Q: What does ωB97X-D3(BJ) give for the complex of Rh(SiCl3)Cl2 with SiCl4 resulting from gas-phase silyl group transfer between RhCl3 and Si2Cl6 (spin multiplicity 1)?
A: The Rh–Cl distance (bond broken in the reaction) is 2.49 Å, the Mayer bond order of the reaction's scissile Rh–Cl bond is 0.39, the interatomic distance for the Si–Si bond that undergoes cleavage is 4.05 Å, the Mayer index for the Si–Si bond that undergoes scission is 0.00, the r_Rh–Si (bond formed during the reaction) is 2.24 Å and the Rh-Si Mayer bond order (bond formed by the reaction) is 1.01.

Q: What does ωB97X-D3(BJ) give for the initial complex formed by RhCl3 and Si2Cl6 en route to Rh(SiCl3)Cl2 and SiCl4 via gas-phase silylation (spin multiplicity 1)?
A: The Rh···Cl separation in the additional bonding contact between the reactants is 2.51 Å, the MBO(Rh–Cl) for the additional bond between reactants 1 and 2 is 0.38 and the Hirshfeld partial charge summed over the first reactant's atoms is -0.25 e.

Task: estimate the ωB97X-D3(BJ) result for the gas-phase ligand-exchange TS for RhCl3 + GeH4 → RhHCl2 + GeH3Cl (reaction path with spin multiplicity 3).
Answer: Rh-Cl distance (breaking bond) 2.35 Å, Mayer bond order (MBO) of the Rh–Cl bond being broken 0.77, Ge-H distance (breaking bond) 2.30 Å, Mayer bond order (MBO) of the Ge–H bond being broken 0.07, interatomic distance R(Rh-H) of the incipient bond 1.50 Å and Rh–H Mayer bond order (forming bond) 0.85

Task: estimate the ωB97X-D3(BJ) result for Rh(NH2)Cl2 + NH3 → Rh(NH2)2Cl + HCl (gas-phase protonolysis).
Answer: r(Rh–Cl) of the reacting bond in the first reactant 2.23 Å, MBO(Rh–Cl) for the reacting bond in the first reactant 0.96, Hirshfeld charge q_Rh in reactant 1 0.48 e, d(H–N) of the reacting bond in the second reactant 1.01 Å and MBO of the reacting H–N bond in reactant 2 1.00